Formula; Symmetry; System; Functional; Result
RbSn3Sb3; Pnma; temperature: 300; Boltzmann equation in r2SCAN; "directionally averaged lattice thermal conductivity κL at 300 K from the r2SCAN phonon BTE 0.78 W m⁻¹ K⁻¹; worst-direction phonon thermal conductivity kph at 300 K (Boltzmann transport, r2SCAN) 0.19 W m⁻¹ K⁻¹; lattice thermal conductivity anisotropy ratio κ_max/κ_min at 300 K (BTE, r2SCAN) 8.96; mean relative phonon linewidth at 300 K (BTE, r2SCAN) 1.70 %; relative coherence contribution to the lattice thermal conductivity at 300 K (BTE, r2SCAN) 9.26 %"
AgCu2VSe4; #111; temperature: 300; Boltzmann equation in r2SCAN; "directionally averaged lattice thermal conductivity κL at 300 K from the r2SCAN phonon BTE 3.50 W m⁻¹ K⁻¹; worst-direction phonon thermal conductivity kph at 300 K (Boltzmann transport, r2SCAN) 2.54 W m⁻¹ K⁻¹; lattice thermal conductivity anisotropy ratio κ_max/κ_min at 300 K (BTE, r2SCAN) 1.57; mean relative phonon linewidth at 300 K (BTE, r2SCAN) 2.20 %; relative coherence contribution to the lattice thermal conductivity at 300 K (BTE, r2SCAN) 1.58 %"
LiBeP; #186; temperature: 300, grain: 20; Boltzmann equation in r2SCAN+rVV10; "directionally averaged lattice thermal conductivity κL at 300 K from the r2SCAN phonon BTE 12.19 W m⁻¹ K⁻¹; worst-direction phonon thermal conductivity kph at 300 K (Boltzmann transport, r2SCAN) 11.73 W m⁻¹ K⁻¹; lattice thermal conductivity anisotropy ratio κ_max/κ_min at 300 K (BTE, r2SCAN) 1.06; mean relative phonon linewidth at 300 K (BTE, r2SCAN) 1.44 %; relative coherence contribution to the lattice thermal conductivity at 300 K (BTE, r2SCAN) 2.24 %; r²SCAN+rVV10 κl,avg at T = 300 K and grain size d = 20 nm 6.1 W m⁻¹ K⁻¹"
rhodium sesquioxide(II); -; temperature: 300, grain: 20; Boltzmann equation in r2SCAN; "directionally averaged lattice thermal conductivity κL at 300 K from the r2SCAN phonon BTE 48.11 W m⁻¹ K⁻¹; worst-direction phonon thermal conductivity kph at 300 K (Boltzmann transport, r2SCAN) 43.62 W m⁻¹ K⁻¹; lattice thermal conductivity anisotropy ratio κ_max/κ_min at 300 K (BTE, r2SCAN) 1.17; mean relative phonon linewidth at 300 K (BTE, r2SCAN) 0.39 %; relative coherence contribution to the lattice thermal conductivity at 300 K (BTE, r2SCAN) 0.55 %; isotropically averaged lattice contribution to the thermal conductivity for a crystallite size of 20 nm at 300 K (DFT, r2SCAN) 9.5 W m⁻¹ K⁻¹"
Cu2WTe4; #121; temperature: 300; Boltzmann equation in r2SCAN+rVV10; "directionally averaged lattice thermal conductivity κL at 300 K from the r2SCAN phonon BTE 3.49 W m⁻¹ K⁻¹; worst-direction phonon thermal conductivity kph at 300 K (Boltzmann transport, r2SCAN) 1.34 W m⁻¹ K⁻¹; lattice thermal conductivity anisotropy ratio κ_max/κ_min at 300 K (BTE, r2SCAN) 3.40; mean relative phonon linewidth at 300 K (BTE, r2SCAN) 0.94 %; relative coherence contribution to the lattice thermal conductivity at 300 K (BTE, r2SCAN) 1.24 %"
Cu6HfTaTe7I; #160; temperature: 300; Boltzmann equation in r2SCAN+rVV10; "directionally averaged lattice thermal conductivity κL at 300 K from the r2SCAN phonon BTE 1.52 W m⁻¹ K⁻¹; worst-direction phonon thermal conductivity kph at 300 K (Boltzmann transport, r2SCAN) 1.36 W m⁻¹ K⁻¹; lattice thermal conductivity anisotropy ratio κ_max/κ_min at 300 K (BTE, r2SCAN) 1.37; mean relative phonon linewidth at 300 K (BTE, r2SCAN) 3.61 %; relative coherence contribution to the lattice thermal conductivity at 300 K (BTE, r2SCAN) 5.82 %"
SrAl2Te4; #97; temperature: 300; Boltzmann equation in r2SCAN+rVV10; "directionally averaged lattice thermal conductivity κL at 300 K from the r2SCAN phonon BTE 1.68 W m⁻¹ K⁻¹; vdW-corrected r2SCAN phonon thermal conductivity κph in the direction of poorest heat conduction at 300 K 1.04 W m⁻¹ K⁻¹; lattice thermal conductivity anisotropy κ_max/κ_min at 300 K (dispersion-corrected r2SCAN) 2.8; mode-averaged phonon linewidth normalized by frequency at 300 K in r2SCAN with van der Waals corrections 1.4 %; relative coherence contribution to the lattice thermal conductivity at 300 K (BTE, r2SCAN) 4.00 %"
Li3Nd2BiTe2O12; #142; temperature: 300; Boltzmann equation in r2SCAN; "directionally averaged lattice thermal conductivity κL at 300 K from the r2SCAN phonon BTE 2.55 W m⁻¹ K⁻¹; worst-direction phonon thermal conductivity kph at 300 K (Boltzmann transport, r2SCAN) 2.52 W m⁻¹ K⁻¹; lattice thermal conductivity anisotropy ratio κ_max/κ_min at 300 K (BTE, r2SCAN) 1.04; average frequency-normalised phonon broadening at 300 K at the r2SCAN level 2.7 %; relative coherence contribution to the lattice thermal conductivity at 300 K (r2SCAN) 25 %"
gallium orthoarsenate; #65; temperature: 300, grain: 20; Boltzmann equation in r2SCAN; "directionally averaged lattice thermal conductivity κL at 300 K from the r2SCAN phonon BTE 30.11 W m⁻¹ K⁻¹; worst-direction phonon thermal conductivity kph at 300 K (Boltzmann transport, r2SCAN) 12.53 W m⁻¹ K⁻¹; lattice thermal conductivity anisotropy ratio κ_max/κ_min at 300 K (BTE, r2SCAN) 3.27; mean relative phonon linewidth at 300 K (BTE, r2SCAN) 1.20 %; relative coherence contribution to the lattice thermal conductivity at 300 K (BTE, r2SCAN) 1.00 %; isotropically averaged lattice contribution to the thermal conductivity for a crystallite size of 20 nm at 300 K (DFT, r2SCAN) 10.5 W m⁻¹ K⁻¹"
ZnBiSb; P41212; temperature: 300; Boltzmann equation in r2SCAN; "directionally averaged lattice thermal conductivity κL at 300 K from the r2SCAN phonon BTE 3.73 W m⁻¹ K⁻¹; worst-direction phonon thermal conductivity kph at 300 K (Boltzmann transport, r2SCAN) 3.11 W m⁻¹ K⁻¹; lattice thermal conductivity anisotropy ratio κ_max/κ_min at 300 K (BTE, r2SCAN) 1.30; mean relative phonon linewidth at 300 K (BTE, r2SCAN) 1.22 %; relative coherence contribution to the lattice thermal conductivity at 300 K (BTE, r2SCAN) 2.22 %"
AgAlSi2As4; I-4; temperature: 300, grain: 50; Boltzmann equation in r2SCAN; "directionally averaged lattice thermal conductivity κL at 300 K from the r2SCAN phonon BTE 11.30 W m⁻¹ K⁻¹; worst-direction phonon thermal conductivity kph at 300 K (Boltzmann transport, r2SCAN) 9.65 W m⁻¹ K⁻¹; lattice thermal conductivity anisotropy ratio κ_max/κ_min at 300 K (BTE, r2SCAN) 1.26; mean relative phonon linewidth at 300 K (BTE, r2SCAN) 0.66 %; relative coherence contribution to the lattice thermal conductivity at 300 K (BTE, r2SCAN) 0.71 %; isotropically averaged lattice contribution to the thermal conductivity for a crystallite size of 50 nm at 300 K (DFT, r2SCAN) 3.8 W m⁻¹ K⁻¹"
BiInSe; #62; temperature: 300; Boltzmann equation in r2SCAN+rVV10; "directionally averaged lattice thermal conductivity κL at 300 K from the r2SCAN phonon BTE 3.13 W m⁻¹ K⁻¹; worst-direction phonon thermal conductivity kph at 300 K (Boltzmann transport, r2SCAN) 1.56 W m⁻¹ K⁻¹; lattice thermal conductivity anisotropy ratio κ_max/κ_min at 300 K (BTE, r2SCAN) 3.44; mean relative phonon linewidth at 300 K (BTE, r2SCAN) 0.98 %; relative coherence contribution to the lattice thermal conductivity at 300 K (BTE, r2SCAN) 1.39 %"
RaBa11Te4O24; I41/a; temperature: 300; Boltzmann equation in r2SCAN+rVV10; "directionally averaged lattice thermal conductivity κL at 300 K from the r2SCAN phonon BTE 0.75 W m⁻¹ K⁻¹; worst-direction phonon thermal conductivity kph at 300 K (Boltzmann transport, r2SCAN) 0.63 W m⁻¹ K⁻¹; lattice thermal conductivity anisotropy ratio κ_max/κ_min at 300 K (BTE, r2SCAN) 1.27; mode-averaged phonon linewidth normalized by frequency at 300 K in r2SCAN with van der Waals corrections 4.6 %; proportion of κ_lat due to interband phonon tunnelling at 300 K (r2SCAN with vdW interactions) 55 %"
Be2SiTe4; I-42m; temperature: 300; Boltzmann equation in r2SCAN+rVV10; "directionally averaged lattice thermal conductivity κL at 300 K from the r2SCAN phonon BTE 3.14 W m⁻¹ K⁻¹; vdW-corrected r2SCAN phonon thermal conductivity κph in the direction of poorest heat conduction at 300 K 1.04 W m⁻¹ K⁻¹; lattice thermal conductivity anisotropy ratio κ_max/κ_min at 300 K (BTE, r2SCAN) 4.03; mode-averaged phonon linewidth normalized by frequency at 300 K in r2SCAN with van der Waals corrections 1.6 %; relative coherence contribution to the lattice thermal conductivity at 300 K (BTE, r2SCAN) 2.43 %"
Cs2Hf6O13; #12; temperature: 300; Boltzmann equation in r2SCAN; "directionally averaged lattice thermal conductivity κL at 300 K from the r2SCAN phonon BTE 4.78 W m⁻¹ K⁻¹; lowest directional κL at 300 K (r2SCAN) 2.60 W m⁻¹ K⁻¹; lattice thermal conductivity anisotropy κ_max/κ_min at 300 K (r2SCAN) 2.7; average frequency-normalised phonon broadening at 300 K at the r2SCAN level 1.6 %; relative coherence contribution to the lattice thermal conductivity at 300 K (BTE, r2SCAN) 6.14 %"
Cs2Zn3SnTe6; #15; temperature: 300; Boltzmann equation in r2SCAN+rVV10; "directionally averaged lattice thermal conductivity κL at 300 K from the r2SCAN phonon BTE 0.49 W m⁻¹ K⁻¹; worst-direction phonon thermal conductivity kph at 300 K (Boltzmann transport, r2SCAN) 0.30 W m⁻¹ K⁻¹; lattice thermal conductivity anisotropy ratio κ_max/κ_min at 300 K (BTE, r2SCAN) 1.94; mode-averaged phonon linewidth normalized by frequency at 300 K in r2SCAN with van der Waals corrections 4.2 %; proportion of κ_lat due to interband phonon tunnelling at 300 K (r2SCAN with vdW interactions) 35 %"